First-principles data

r²SCAN+D3(BJ) predicts that Al3B5N8 (P-6m2) (2 GPa) has a volume of 11 Å³ per atom. HSE06 hybrid DFT predicts that BaPd2Ga (Pmmn) has a calculated bandgap energy of 0.0 eV.